{"formula": "wurtzite BeO", "case": "interstitial boron (B_i), in the q = +3 charge state", "xc": "HSE06", "distance between B and its nearest O neighbour [Å]": 1.48, "B–O stretching force constant for the nearest O atom [eV/Å²]": 11.5, "B–O distance to the 2nd nearest O atom [Å]": 1.48, "radial B–O force constant kr (2nd closest neighbouring O atom) [eV/Å²]": 10.8, "B–O distance (3rd nearest O atom) [Å]": 1.51, "B–O stretching force constant for the 3rd nearest O atom [eV/Å²]": 7.0}
{"formula": "monoclinic HfO2", "case": "boron replacing hafnium (BHf), net charge +3, off-centre B in the optimised geometry, akin to an interstitial with an adjacent vacancy", "xc": "PBEsol", "B–O distance (7th nearest O among the neighbors of B and of its original site) [Å]": 3.21, "B–O stretching force constant for the 7th nearest O among the neighbors of B and of its initial site [eV/Å²]": -0.7}